Within optB86b-vdW, an R-stacked bilayer of trigonal prismatic WS$_2$ with the top-layer anions directly above the bottom-layer metal atoms (vertical pressure P$_z$ = 4 GPa, site labels in bottom-up order, uppercase anions) (remark: not checked against measurements; sensitive to the choice of valence shells) is found to have a vertical distance between the nearest atomic planes of adjacent layers of 2.736 Å.
a two-quintuple-layer α-In$_2$Se$_3$ slab with stacking sequence AbBcA-BaCcB and both tetrahedral sides turned away from the van der Waals gap (biaxial strain of +4%, stacking sequence read from the bottom up, capital letters denote anions) was studied in optB86b-vdW (remark: not checked against measurements; rough, as the gap is nearly or fully closed; sensitive to the choice of valence shells), where its vertical distance between the nearest atomic planes of adjacent layers equals 2.803 Å.
an antiparallel bilayer of PtS2 in AbC AcB stacking (sites lettered from the bottom, anions in capitals) was studied in DFT-LDA (remark: not checked against measurements), where its vertical distance between the nearest atomic planes of adjacent layers equals 2.634 Å, its potential step (top vacuum minus bottom vacuum) equals 140.1 mV, its wavenumber of the rigid-layer shear mode equals 22.7 1/cm, its interlayer breathing frequency ω$_{LB}$ in the rigid-layer model equals 33.7 1/cm and its mean on-site electrostatic potential of the top layer with respect to that of the bottom layer equals 130.6 mV.
the AbC/AcB structure of antiparallel (AP) bilayer SnSe$_2$ (biaxial strain of +4%, stacking sequence read from the bottom up, capital letters denote anions) was studied in r²SCAN+rVV10 (remark: not checked against measurements), where its vertical distance between the nearest atomic planes of adjacent layers equals 2.957 Å, its potential step (top vacuum minus bottom vacuum) equals 30.7 mV, its wavenumber of the rigid-layer shear mode equals 18.7 1/cm, its interlayer breathing frequency ω$_{LB}$ in the rigid-layer model equals 26.8 1/cm, its mean on-site electrostatic potential of the top layer with respect to that of the bottom layer equals 32.1 mV and its Δn$_e$ transferred from the lower to the upper layer equals -0.99 ×10¹² cm⁻².
Within optB86b-vdW, a bilayer of WSSe (S-W-Se from the bottom) in AbA BcB stacking (stacking listed bottom to top, anions in uppercase) (remark: not checked against measurements; sensitive to the choice of valence shells) is found to have a vertical distance between the nearest atomic planes of adjacent layers of 3.107 Å.